Simulation summary

| formula | case | functional | remark | result |
|---|---|---|---|---|
| gas-phase dissociative electron attachment e⁻ + Ti(NMe2)3(OSiH3) → Ti(NMe2)3 + SiH3O⁻ | - | ωB97M-V//ωB97X-D3(BJ) | not checked against measurements | thermochemical threshold E_th(0 K) 2.07 eV |
| aluminum nitride | oxygen substituting for nitrogen next to oxygen substituting for nitrogen (ON–ON), charge -2, C1 symmetry | RPBE at r²SCAN's lattice | - | minimum O-Al bond distance at the defect site 1.739 Å; average O–Al bond length (2 bonds) for the defect O atom farther from its nearest Al 1.773 Å |
| inward migration of S at Si-terminated C49-TiSi2(021) | axes a < c < b, 1.2 S atoms/nm², from its most stable site up to 2.37 Å deep to that 2.37 to 4.73 Å deep | BEEF-vdW + harmonic transition-state theory on rescaled rev-vdW-DF2 geometries and vibrations | not checked against measurements; the real surface would probably be partly covered by its own adatoms; a host atom moved far off its site; metastable, as a structure with a displaced host atom lies over 1 eV lower | log10 k (k in s⁻¹) at 200 °C -17.7; log10 k (k in s⁻¹) at 300 °C -12.4; log10 k (k in s⁻¹) at 400 °C -8.7 |
| amorphous Si2N2O with 1.7 NH2, 3.4 OH and 3.4 NH per nm² | surface N atom (bonded to H and Si, and to C of the adsorbate; 1.2 Å below the adsorbate-free surface's top heavy atom) beside reacted CF3COOH (inserted into a surface Si-N bond), coverage 0.85 per nm² | r²SCAN on r²SCAN+rVV10 geometries | one small patch, and a learned potential made the glass; the surface is metastable, as it has a lower form; other products may be lower | Bader effective charge of nitrogen in the ground state -1.61 e; Bader charge of N with the core hole (hole charge included) -1.41 e |
| silicon | selenium at a substitutional site next to zinc at a substitutional site (SeSi–ZnSi), in its lowest form at each charge | HSE06 | - | ε(+1/0) − E_v 0.04 eV; rate of change with pressure of E_T − E_V for the (+1/0) level -6 meV/GPa; pressure dependence of the (+1/0) level depth below E_C, d(E_C − E_T)/dP -11 meV/GPa |
| α-cristobalite SiO2(101) with a single-silanol density of 4.9 nm⁻² | band of the O-H stretch of weakly hydrogen-bonded OH bonded to Si (the 3rd highest in wavenumber of 3 such; one mode per cell) at the reacting site after the step O-H* + HfI4 → O-HfI3* + HI, 1.6 nm² cell | rev-vdW-DF2 | the product may have lower forms | ⟨d⟩ of the stretching bonds 0.982 Å |
| Sr-substituted Pbca Hf0.5Zr0.5O2 (antipolar orthorhombic), Sr/(all cations) = 3.12%, compensating O vacancy site fraction = 1.56% | clamped to the polar phase's (111) plane at +1% biaxial strain, in its own lowest orientation, one quasi-random Zr16Hf15SrO63 cell | PBEsol | not checked against measurements | shortest lattice parameter of the pseudocubic cell 5.051 Å; middle pseudocubic lattice parameter 5.104 Å; longest pseudocubic axis 5.272 Å |
| reaction Rh(MeCp)(chd)* + O* → Rh(MeCp)* + cyclo[CH(O)CHCH2CH2CHCH]* on Rh(211) precovered with 7.9 O per nm² | 1.78 nm² cell, chd: 1,3-cyclohexadiene | RPBE//rev-vdW-DF2 | the layer rearranges into a higher form than its reference, and a lower one may exist; the barrier may be too low, as DFT didn't follow the whole path; an earlier saddle may be higher; it binds differently on the clean surface; the clean surface's cell may differ in width | transition-state energy relative to that on the clean surface, both referenced to the gas phase 2.54 eV |
| amorphous InGaZnO4 with a low mass density of 4.75 g cm⁻³ | O atom (neighbours Ga at 1.82 Å (which has 4 O), In at 2.12 Å (5 O), In at 2.14 Å (3 O); 3.41 Å from the defect) at an O vacancy holding one H (charge 0; as H on metal; the missing O was bonded to 2 In and 1 Ga; nearest metals Ga at 1.8 Å, In at 2.3 Å, Zn at 2.9 Å, In at 3.0 Å and Ga at 3.1 Å) | HSE06 on r²SCAN geometries | not checked against measurements; a learned potential made the glass; this form is never the stable one in HSE06 | ¹⁷O isotropic hfcc -97.0 MHz; oxygen-17 principal hyperfine parameter A of smallest magnitude -86.0 MHz; intermediate-magnitude principal component of the oxygen-17 hyperfine interaction -86.0 MHz; largest-magnitude principal component of the oxygen-17 hyperfine interaction -118 MHz |
| aqueous cleavage of the Zn-O bond of Zn(OH)(H2O)2-OZn(OH)(H2O)2 (a cluster model of an oxide of In, Ga, Zn or Sn, such as IGZO or ITO) by two HF | 3 further explicit waters, etchant at 1 mol/L, its parts already together, an alternative to the lowest path found, a path on which the metal first binds the new group | PBE0-D3(BJ)/SMD//B3LYP-D4 | this method missed its lab check; the metal has fewer neighbors than in many solids, so may react far more easily than its film; the metal may hold too few waters; ωB97M-V's barriers on metals are below measured ones; forms with a further bridge, which can be much lower, were left out | Gibbs free energy barrier at 25 °C (largest rise from the reactants or any preceding minimum) 29.9 kJ mol⁻¹ |
| hydroxylated monoclinic ZrO2(-111) surface (4.5 bridging OH/nm²) | surface O atom (bonded to 3 Zr, and to Hf of the adsorbate; 1.0 Å below the adsorbate-free surface's top heavy atom) beside intact adsorbed Hf(OMe)4, coverage 0.75 per nm² | r²SCAN+rVV10 | a bond of the surface opens | shortest O–Zr bond length 2.20 Å; distance from O to its farthest bonded Zr neighbor 2.34 Å; substrate–adsorbate bond distance d(O–Hf) 2.13 Å |
| B on C's site with added H near the interface of SiO2 on 4H-SiC(11-20) | 2.2 Å into the 4H-SiC from interface 1 | HSE06 | one site in one model; the passivant doesn't stay bonded at the defect; includes a wider rearrangement of the stack; its depth differs with its charge; this method missed its lab check | +2/0 CTL referenced to the 4H-SiC VBM 0.30 eV |
| BPSG with an atomic ratio B:P:Si = 3:2:14 (modeled as Si28B6P4O75) | reaction P=O + HCl → P(Cl)-OH of one molecule with one P=O bond, at one 1.46 Å bond picked as typical, with the attacked P bonded to 4 O, and the double bond's O to 1 P, in the product | r²SCAN+rVV10 | the glass is a bond-switching model; the molecule splits at another bond first | d(P–O) between the attacked P and the double bond's O 1.65 Å; P(attacked)–Cl(molecule) distance 2.10 Å; separation between the incoming molecule's Cl and the transferred H 2.58 Å; distance between the O of the double bond and the transferred H 0.97 Å |
| gallium arsenide | iron interstitial defect (Fe_{i}), charge +1, spin 3/2, about C3v symmetry, nucleus: Ga with 4 As at 2.45 to 2.47 Å, 4.75 Å from the atom with the most spin, mean of 3 alike | HSE06 | the isotropic part lacks core polarization | smallest-magnitude principal value of the ⁶⁹Ga hyperfine tensor 8.44 MHz; intermediate-magnitude principal value of the ⁶⁹Ga hyperfine tensor 8.70 MHz; ⁶⁹Ga A-tensor eigenvalue of largest magnitude 10.8 MHz |
| bare (0001)-oriented cobalt surface | N atom (bonded to H and 2 C, and to Co of the surface) of intact adsorbed HNMe2, coverage 1.19 per nm² | r²SCAN ΔSCF on r²SCAN+rVV10 geometries | not checked against measurements | core-level N 1s binding-energy shift (relative to N bonded to H and 2 C in gaseous HNMe2, after adding the adsorbate-free surface's work function) -0.02 eV; initial-state part of the N 1s shift (relative to N bonded to H and 2 C in gaseous HNMe2, after adding the adsorbate-free surface's work function) 2.83 eV; final-state (screening) part of the N 1s shift (relative to N bonded to H and 2 C in gaseous HNMe2, after adding the adsorbate-free surface's work function) -2.85 eV |
| a-In-Ga-O (cation ratio In:Ga = 1:5) | Ga atom (with a share of the trapped electrons; neighbours O at 1.84, 1.86 and 1.87 Å; nearest metal In at 2.58 Å; 1.82 Å from the defect) at an O vacancy holding one H (charge -1; as H on metal; the missing O was bonded to 1 In and 2 Ga; nearest metals Ga at 1.8 Å, In at 2.1 Å, Ga at 2.1 Å, Ga at 3.4 Å and Ga at 3.6 Å) | LAK ΔSCF on r²SCAN geometries | not checked against measurements; a learned potential made the glass; metals trap two of the electrons, and in HSE06 such forms are almost never as stable as charge +1; without the cell's charged background, about 0.2 eV higher per unit of positive charge | core-electron binding energy shift ΔCEBE of Ga 2p from the Ga mean in the defect-free film -1.26 eV |
| P63mc AlN containing 1.3×10²¹ cm⁻³ of Te_N substitutional defects (2.78% of N sites) | periodic array of neutral dopants, at the undoped r2SCAN lattice, site symmetry m, no spin-orbit coupling | r2SCAN | not checked against measurements; the valence band edge is ill-defined | computed average energy above E_v of the dopant-induced gap band in the minority-spin channel 0.56 eV; computed lower edge of the minority-spin impurity band in the gap relative to the VBM 0.17 eV; computed top of the minority-spin in-gap impurity band relative to the VBM 1.02 eV; minority-spin in-gap impurity band filling 100 %; in-gap IB weight on Te (minority spin, ↓) 40 %; combined contribution of the sites adjacent to the Te dopant to the spin-minority defect band in the gap 7 % |
| gas-phase dissociative electron attachment e⁻ + MgCpPh → MgPh + Cp⁻ | - | r²SCAN-D4//ωB97X-D3(BJ) | not checked against measurements | thermochemical threshold E_th(0 K) 1.77 eV |
| Ga vacancy near the Al2O3/As-terminated In0.5Ga0.5As(001) interface | 2.4 Å into the In0.5Ga0.5As from interface 1, the upper As-terminated (001) face of In0.5Ga0.5As against Al2O3, at a site bonded to 4 As | HSE06 | one site in one model; the defect moves or rebonds away from this site; includes a wider rearrangement of the stack; not converged with the cell's size; a lower state of another sort isn't counted; this method missed its lab check | effective electron correlation energy, U_eff, of the defect in charge state 0 -1.40 eV |
| β-Si3N4(0001) with 6.0 OH and 6.0 NH per nm² | etch step (*N)SiF3 + HF(g) → *NH + SiF4(g) (HF breaking the last Si-N back bond, with a neighbouring group of the surface as the proton's relay; once the site has reacted with 2 HF), 1.50 nm² cell | r²SCAN+rVV10 | not checked against measurements; the surface is metastable, as it has a lower form | adsorption energy ΔE_ads of the unreacted species (more negative = more strongly bound) -0.67 eV; energy of the separated products relative to the separated reactants -0.53 eV; net energy change from separated reactants to separated products at the best site located -0.71 eV; energy change on forming the adsorbed products from the separated reactants -0.94 eV |
| a-Ga-Zn-O (cation ratio Ga:Zn = 1:2) | Zn atom (neighbours O at 1.86, 1.99 and 2.07 Å; H at 1.67 Å; nearest metal Zn at 2.56 Å; 1.67 Å from the defect) at an O vacancy holding two H (charge 0; as two H on metals; the missing O was bonded to 1 Ga and 3 Zn; nearest metals Zn at 2.0 Å, Ga at 2.2 Å, Zn at 2.3 Å, Zn at 2.3 Å and Ga at 3.3 Å) | LAK on r²SCAN geometries | such values missed their lab check; a learned potential made the glass | nuclear quadrupole coupling constant C_Q of ⁶⁷Zn -26.8 MHz; asymmetry parameter η of the electric field gradient tensor 0.66 |
| SiH2CH3 on the Si-terminated RhSi(011) surface (MnP type, axes b < a < c) with a precoverage of 12.6 Si per nm² | 1.58 nm² cell | optB88-vdW//rev-vdW-DF2 | the same calculation in rev-vdW-DF2 missed its lab check on clean surfaces; the search may have missed a lower arrangement of the layer | ΔE_form with CH4, SiH4 and H2 gases as the energy reference -0.55 eV; ΔE_ads relative to the clean surface (positive = weaker adsorption) 0.38 eV |
| Rh(CH3)Cl2···Ga(CH3)2Cl product complex formed by gas-phase ligand exchange between RhCl3 and Ga(CH3)3 | singlet | ωB97X-D3(BJ) | - | internuclear distance R(Rh–Ga) of the additional bond between the two reactant fragments 2.49 Å; Mayer bond order of the extra rhodium–gallium bond connecting the two reactant fragments 0.32; internuclear distance R(Rh–C) of the additional bond between the two reactant fragments 2.04 Å; Mayer bond order of the extra rhodium–carbon bond connecting the two reactant fragments 1.01; internuclear distance R(Cl–Ga) of the additional bond between the two reactant fragments 2.24 Å; Mayer bond order of the extra chlorine–gallium bond connecting the two reactant fragments 0.69 |
| hydroxyl-covered wurtzite-type ZnO(0001) bearing 5.6 bridge-bonded OH groups per square nanometer | surface O atom (bonded to H and 2 Zn; donating an H bond to O; 0.1 Å above the adsorbate-free surface's top heavy atom) beside the adsorbed product of the step O-H* + Ga(NMe2)3 → O-Ga(NMe2)2* + HNMe2, coverage 0.92 per nm² | r²SCAN on r²SCAN+rVV10 geometries | the slab has an unscreened polarization field; the product may have lower forms | Bader effective charge of oxygen in the ground state -1.30 e |